Calculated properties

rhombohedral ordered Na₀.₅Li₀.₅NbO₃ [R3], substitutional magnesium impurity at the lithium site, 1/4 substitution by DFT (PBEsol) (remark: doubtful) -> net magnetic moment of the simulation cell (spin only) 0.187 Bohr magnetons, highest spin moment of any atom 0.038 Bohr magnetons
CaFe2P2, (101) film, about 7 Å thick, with Sb for the outermost P by DFT (PBE) -> magnetization M 0.4 μB/atom